The (110) surface of SrSnO3 (Cmcm) (12.2 Å film) was studied in hybrid DFT (HSE06), where its ⟨dNN⟩ equals 2.117 Å, its separation of the film's two opposite outermost atomic planes equals 11.77 Å and its shortest interatomic contact equals 1.944 Å.
Within DFT (PBEsol), orthorhombic HfIrAl₂ (Cmcm) (remark: without LO-TO splitting) is found to have a maximum zone-center phonon frequency (no LO-TO splitting) of 389 cm-1.
Within DFT-LDA, the (110) cubic Ti₂FeIr surface (Fm3̄m) (6.4 Å film) (remark: doubtful: it includes the strain energy of another functional's geometry) is found to have an E_surf of 2.8 J/m^2.
Within DFT-LDA, a neutral Ir vacancy in orthorhombic V₂Ru₅Ir (Amm2) (32-atom cell, from the pure elements) (remark: doubtful: it includes the strain energy of another functional's geometry) is found to have a ΔEf of 3.6 eV.
the (110) tetragonal NbVRu₂ surface (P4/mmm) (6.2 Å film) was studied in r2SCAN+rVV10, where its electronic DOS in a window of about ±0.2 eV centered on the Fermi energy equals 0.915 states/eV per atom.
the (112̄0) trigonal Ba₂NH surface (P3̄m1) (3.9 Å film) was studied in MS1, where its E_surf equals 0.3 J/m^2.
Within BEEF-vdW, the (110) surface of BaHg2 (Imma) (10.8 Å film) is found to have an electron work function of 3.1 eV.
the (100) tetragonal YFeGe surface (I4/mmm) (8.0 Å film) was studied in SevenNet-l3i5 (machine-learned potential), where its E_surf equals 1.2 J/m^2.
Be2Sn2PAs3 (C2) was studied in MACE-MPA-0 (machine-learned potential), where its G_Hill equals 37.81 GPa, its VRH Young's modulus equals 95.41 GPa, its νH equals 0.262, its longitudinal sound velocity vl (polycrystalline) equals 4.922 km/s, its transverse sound velocity vt of the polycrystalline aggregate equals 2.796 km/s and its Debye temperature from elastic constants equals 330.6 K.
Tl at the Ga position in tetragonal SrIn₆Ga₂ (P4/mmm) (1 in 8) was studied in vdW-DF2 (remark: doubtful: it includes the strain energy of another functional's geometry), where its substitution energy equals 0.4 eV.
Within DFT (PBEsol), a neutral Co vacancy in tetragonal CoNi₃Al₂ (P4mm) (24-atom cell) is found to have an electronic DOS in a window of about ±0.4 eV centered on the Fermi energy of 0.900 states/eV per atom, a spin polarisation in the vicinity of the Fermi level of -19.62 % and a largest on-site spin moment of 0.860 Bohr magnetons.
the (110) cubic SrLaAgIn surface (F4̄3m) (5.5 Å film) was studied in DFT (PBEsol), where its electron work function equals 3.0 eV.
Within r2SCAN+rVV10, Si at the Ge position in hexagonal CrCoGe (P6₃/mmc) (1 in 12) is found to have an electronic DOS in a window of about ±0.4 eV centered on the Fermi energy of 0.561 states/eV per atom, a spin polarisation in the vicinity of the Fermi level of 22.00 %, a net magnetic moment of the simulation cell (spin only) of 39.65 Bohr magnetons and a largest on-site spin moment of 2.849 Bohr magnetons.
Within M06, NaCl-type BaPo is found to have a calculated widest band gap in the vicinity of the Fermi level of 2.388 eV and a calculated occupied-unoccupied gap of 2.388 eV.
A (001) film of ScGaAl (about 8 Å thick (on the ordered crystal's own axes), with Ge for the outermost Ga) was studied in PBEsol+SOC, where its electron work function equals 3.3 eV.
the (001) monoclinic Pt₇Ag₅ surface (C2/m) (20.6 Å film) was studied in hybrid DFT (HSE06) (remark: doubtful: it includes the strain energy of another functional's geometry), where its E_surf equals 1.3 J/m^2.
monoclinic Ag₂Cu₂TeO₆ (C2/m) was studied in DFT (r2SCAN) (remark: not the ground state), where its lattice parameter a equals 5.611 Å, its b lattice parameter equals 8.768 Å, its cell length c equals 6.167 Å, its ρ_calc equals 6.238 g/cm³, its ⟨dNN⟩ equals 1.987 Å and its conventional unit cell angle β equals 96.24 degrees.
Within hybrid DFT (HSE06), Sr at the Ba position (9-fold site) in hexagonal Ba₅Al₅P (P6̄m2) (1 in 15) (remark: doubtful: it includes the strain energy of another functional's geometry) is found to have a substitution energy of 0.2 eV.
rhombohedral KNa₂Au₃AsP (R3m) was studied in SG4, where its G_Hill equals 15.16 GPa, its VRH Young's modulus equals 39.65 GPa, its ΔH_mix relative to KNa₂Au₃As₂ (R3̄m) and KNa₂Au₃P₂ (R3̄m) equals 0.595 meV per atom, its νH equals 0.308, its longitudinal sound velocity vl (polycrystalline) equals 2.785 km/s and its transverse sound velocity vt of the polycrystalline aggregate equals 1.467 km/s.
The (11-20) surface of Ni2CuAl5 (R3m) (4.2 Å film) was studied in MACE-MPA-0 (machine-learned potential), where its E_surf equals 1.2 J/m^2.
Sn at the Ga position in tetragonal CaAg₂Ga₂ (I4/mmm) (1 in 18) was studied in r2SCAN+SOC (remark: doubtful: it includes the strain energy of another functional's geometry), where its substitution energy equals 0.1 eV.
Within DFT (r2SCAN), hexagonal YNi₃Si₂ (P6/mmm) is found to have a volume of 14 A^3/atom.
Within DFT (r2SCAN), Y5Ir4In (P4/mmm) is found to have a lattice parameter a of 3.355 Å, a cell length c of 18.91 Å, a ρ_calc of 10.36 g/cm³, a ⟨dNN⟩ of 2.985 Å and a shortest interatomic contact of 2.926 Å.
Within DFT (r2SCAN), the (101) tetragonal Sc₂RuZn₂ surface (I4/mmm) (6.3 Å film) is found to have an electron work function of 3.3 eV.